First-principles data

adsorbate-free α-Al2O3(0001), ordered monolayer of the amine C6H7N (R-NH2 → RNH2*, R = phenyl), packing density 2.56 molecules/nm², 1 per supercell / optB88-vdW on rev-vdW-DF2 geometries (remark: this kind of calculation missed its lab check; such changes were mostly too negative) / change in work function on coating (the step in the vacuum level, with no band bending): -1.26 eV
clean Ru(0001) single-crystal surface, ordered monolayer of the alcohol C4H10O (R-OH → RO* + ½ H2, R = butyl), packing density 5.29 molecules/nm², 1 per supercell / optB88-vdW on rev-vdW-DF2 geometries (remark: this kind of calculation missed its lab check; such changes were mostly too negative; noisy by about 0.05 eV) / change in work function on coating: -2.19 eV
clean Mo(110) single-crystal surface, ordered monolayer of the sulfonic acid C18H38O3S (R-SO3H → RSO3* + ½ H2, R = octadecyl), packing density 3.58 molecules/nm², 1 per supercell / rev-vdW-DF2 (remark: this kind of calculation missed its lab check; such changes were mostly too negative) / change in work function on coating: -2.71 eV
clean Ta(110) single-crystal surface, ordered monolayer of the phosphonic acid C8H19O3P (R-PO(OH)2 → RPO3H* + ½ H2, R = octyl), packing density 5.21 molecules/nm², 2 per supercell / optB88-vdW on rev-vdW-DF2 geometries (remark: this kind of calculation missed its lab check; such changes were mostly too negative; noisy by about 0.05 eV) / change in work function on coating: -2.59 eV
adsorbate-free monoclinic ZrO2(-111) surface, ordered monolayer of the sulfonic acid C12H26O3S (R-SO3H → RSO3* + H*, R = dodecyl, H* on a surface anion), packing density 2.25 molecules/nm², 1 per supercell / rev-vdW-DF2 (remark: this kind of calculation missed its lab check; such changes were mostly too negative) / change in work function on coating (the step in the vacuum level, with no band bending): -1.08 eV
α-quartz SiO2(0001) with a surface concentration of geminal silanols of 9.7 × 10¹⁴ cm⁻², ordered monolayer of the aminosilane C22H49NSi (O-H* + R-SiMe2(NMe2) → O-SiMe2R* + HNMe2, R = octadecyl), packing density 2.44 molecules/nm², 2 per supercell / r2SCAN+rVV10 on rev-vdW-DF2 geometries (remark: this kind of calculation missed its lab check; such changes were mostly too negative) / change in work function on coating (the step in the vacuum level, with no band bending): -0.97 eV
clean Au(111) single-crystal surface, ordered monolayer of the thiol C18H38S (R-SH → RS* + ½ H2, R = octadecyl), packing density 4.58 molecules/nm², 1 per supercell / optB88-vdW on rev-vdW-DF2 geometries (remark: this kind of calculation missed its lab check; without the metal adatoms that real thiolates bind; such changes were mostly too negative; noisy by about 0.05 eV; without the herringbone reconstruction) / change in work function on coating: -1.45 eV
clean Cu(111) single-crystal surface, ordered monolayer of the carboxylic acid C5H10O2 (R-COOH → RCOO* + ½ H2, R = butyl), packing density 5.21 molecules/nm², 2 per supercell / optB88-vdW on rev-vdW-DF2 geometries (remark: this kind of calculation missed its lab check; such changes were mostly too negative; noisy by about 0.05 eV) / change in work function on coating: -0.99 eV
adsorbate-free monoclinic HfO2(001) surface, ordered monolayer of the thiol C12H23F3S (R-SH → RS* + H*, R = 12,12,12-trifluorododecyl, H* on a surface anion), packing density 3.79 molecules/nm², 1 per supercell / rev-vdW-DF2 (remark: this kind of calculation missed its lab check; such changes were mostly too negative) / change in work function on coating (the step in the vacuum level, with no band bending): 1.36 eV
clean W(110) single-crystal surface, ordered monolayer of the carboxylic acid C13H10O2 (R-COOH → RCOO* + ½ H2, R = biphenyl-4-yl), packing density 4.72 molecules/nm², 2 per supercell / optB88-vdW on rev-vdW-DF2 geometries (remark: this kind of calculation missed its lab check; such changes were mostly too negative; noisy by about 0.05 eV) / change in work function on coating: -2.11 eV
bare anatase TiO2(101), ordered monolayer of the thiol C11H24S (R-SH → RS* + H*, R = undecyl, H* on a surface anion), 3.45 molecules per nm², 2 per cell / rev-vdW-DF2 (remark: this kind of calculation missed its lab check; such changes were mostly too negative; protons moved, so the layer isn't quite the equation's product) / change in work function on coating (the step in the vacuum level, with no band bending): -1.10 eV
unfunctionalized TiN(100), ordered monolayer of the phosphonic acid C6H7O3P (R-PO(OH)2 → RPO3H* + ½ H2, R = phenyl), packing density 3.74 molecules/nm², 1 per supercell / r2SCAN+rVV10 on rev-vdW-DF2 geometries (remark: this kind of calculation missed its lab check; such changes were mostly too negative) / change in work function on coating: 0.30 eV
adsorbate-free monoclinic WO3(001) surface, ordered monolayer of the phosphonic acid C8H19O3P (R-PO(OH)2 → RPO3H* + H*, R = octyl, H* on a surface anion), packing density 3.69 molecules/nm², 2 per supercell / optB88-vdW on rev-vdW-DF2 geometries (remark: this kind of calculation missed its lab check; such changes were mostly too negative; protons moved, so the layer isn't quite the equation's product) / change in work function on coating (the step in the vacuum level, with no band bending): -2.07 eV
unfunctionalized Cu2O(111), ordered monolayer of the sulfonic acid C12H26O3S (R-SO3H → RSO3* + H*, R = dodecyl, H* on a surface anion), packing density 3.23 molecules/nm², 1 per supercell / rev-vdW-DF2 (remark: this kind of calculation missed its lab check; such changes were mostly too negative; a non-stoichiometric surface may be more stable; includes a rearrangement of the surface) / change in work function on coating (the step in the vacuum level, with no band bending): -0.98 eV
bare Ag(111), ordered monolayer of the thiol C8H18S (R-SH → RS* + ½ H2, R = octyl), 3.97 molecules per nm², 2 per cell / BEEF-vdW on rev-vdW-DF2 geometries (remark: this kind of calculation missed its lab check; without the metal adatoms that real thiolates bind; such changes were mostly too negative) / change in work function on coating: -0.57 eV